DFT results

Calculations on WMoS4 (Pmma, orthorhombic) with r2SCAN meta-GGA (remark: doubtful: it includes the strain energy of another functional's geometry) yield a formation energy of -0.94 eV/atom.
With PBE+D3(BJ), we obtain for a sheet of Mo2SSe2Te (P21/m) (1 layer) a formation energy of -0.55 eV/atom.
With SevenNet-l3i5+D3(BJ) (machine-learned potential), we obtain for a freestanding sheet of HfZrN2Cl2 (R3m, rhombohedral) (1 ML) a formation energy of -1.93 eV/atom.
With PBE+D3, we obtain for lithium-intercalated graphite (LiC6) (remark: doubtful: it includes the strain energy of another functional's geometry) a formation energy of -0.10 eV/atom.